First-principles data

Q: What does r²SCAN+rVV10 give for CmCl₅ in P-1, triclinic?
A: The effective mass of holes at 2° to the b-axis is 2.4 m_e and the hole band mass in a direction inclined at 8° to [001] is 12 m_e.

Task: estimate the r2SCAN meta-GGA result for potassium metathioborate (KBS₂) in R-3c, rhombohedral.
Answer: hole eff. mass (ab plane) 0.96 m_e and c-axis hole effective mass 5.1 m_e

Task: estimate the r2SCAN meta-GGA result for AgBiW2O8 in C2/m.
Answer: effective hole mass along a direction tilted 6° from the normal to the b–c plane 3.9 m_e, hole effective mass along the b axis 4.9 m_e and hole band mass in a direction inclined at 6° to [001] 6.8 m_e

Task: estimate the r²SCAN+rVV10 result for C₁₄H₁₀Br₂N₂ in P2₁/c, monoclinic.
Answer: hole effective mass along the b axis 5.0 m_e and hole effective mass along [100] 6.5 m_e

Q: What does r2SCAN meta-GGA give for Ba₂NpHfO₆ in C2/m, monoclinic?
A: The hole effective mass along the b axis is 8.7 m_e and the hole effective mass along [100] is 8.7 m_e.

Task: estimate the r²SCAN+rVV10 result for Tl₂Y₂UTe₆ in C2/m, monoclinic.
Answer: hole effective mass along the b axis 1.3 m_e, hole effective mass along [100] 1.6 m_e and hole effective mass m_h* normal to the (001) plane 3.5 m_e

Q: What does r²SCAN+U give for Cu2NiAsO6 in C2/c?
A: The effective hole mass along a direction tilted 7° from the normal to the b–c plane is 2.9 m_e, the hole effective mass along the b axis is 4.2 m_e and the hole band mass in a direction inclined at 7° to [001] is 5.2 m_e.

Task: estimate the r²SCAN+rVV10 result for YCuSnTe₂Se in Cmcm, orthorhombic.
Answer: hole effective mass along the b axis 0.60 m_e, hole effective mass along [100] 0.80 m_e and c-axis hole effective mass 0.87 m_e

Q: What does r²SCAN+U give for Li4NiMoO6 in C2?
A: The hole mass along an axis tilted 5° from [101] is 1.7 m_e, the hole effective mass along the b axis is 2.6 m_e and the hole mass along an axis tilted 5° from [10−1] is 6.3 m_e.

Q: What does r2SCAN meta-GGA give for SrCdP₂O₇ in P2₁/c, monoclinic?
A: The hole effective mass along the b axis is 3.7 m_e and the hole effective mass m_h* at 2° from [100] is 7.3 m_e.

Q: What does r²SCAN+rVV10 give for KPu2Cl7 in Cmmm?
A: The hole effective mass along the b axis is 22 m_e.

Q: What does r²SCAN+U give for Fe₄(PO₄)₃ in Cc, monoclinic?
A: The c-axis hole effective mass is 32 m_e.

Task: estimate the r2SCAN meta-GGA result for KAg₂Cd₂F₇ in Imm2, orthorhombic.
Answer: c-axis hole effective mass 0.92 m_e and hole effective mass along [100] 4.5 m_e

Q: What does r²SCAN+U give for Na₅Fe₃F₁₄ in P2₁/c, monoclinic?
A: The hole effective mass along [100] is 23 m_e and the hole effective mass along the b axis is 28 m_e.

Task: estimate the r²SCAN+rVV10 result for C6H14N8O10S in C2/c.
Answer: hole effective mass along the b axis 2.1 m_e and hole effective mass along [100] 5.8 m_e

Task: estimate the r2SCAN meta-GGA result for CuZnMo₂O₈ in P1, triclinic.
Answer: hole effective mass along [01−1] 3.2 m_e

Q: What does r2SCAN meta-GGA give for YBi3Mo2O12 in C2/c?
A: The m* of holes at 2° from the normal to (001) is 2.3 m_e, the hole effective mass m_h* at 2° from [100] is 4.1 m_e and the hole effective mass along the b axis is 22 m_e.

Q: What does r²SCAN+rVV10 give for C₉H₁₀NO₉Sm in P-1, triclinic?
A: The effective mass of holes at 4° to the b-axis is 45 m_e.

Q: What does r²SCAN+rVV10 give for C₁₂H₁₀B₂N₂O₂ in P2₁/c, monoclinic?
A: The hole effective mass along the b axis is 1.1 m_e and the effective hole mass along a direction tilted 7° from the normal to the b–c plane is 2.9 m_e.

Q: What does r2SCAN meta-GGA give for K2Na2F5 in C2/m?
A: The m* of holes at 15° from the normal to (001) is 47 m_e.

Q: What does r2SCAN meta-GGA give for RbY(TeO₃)₂ in Pnma, orthorhombic?
A: The hole effective mass along [100] is 1.0 m_e, the c-axis hole effective mass is 2.4 m_e and the hole effective mass along the b axis is 4.0 m_e.

Q: What does r²SCAN+U give for V₆F₁₃ in P-1, triclinic?
A: The hole effective mass along the b axis is 3.1 m_e.

Task: estimate the r²SCAN+U result for LaTi6O12 in Cm.
Answer: hole effective mass along the b axis 4.1 m_e and hole effective mass m_h* at 6° from [100] 46 m_e

Task: estimate the r2SCAN meta-GGA result for GdBe₂B₄O₈(BO₃) in Pna2₁, orthorhombic.
Answer: c-axis hole effective mass 4.1 m_e and hole effective mass along the b axis 7.9 m_e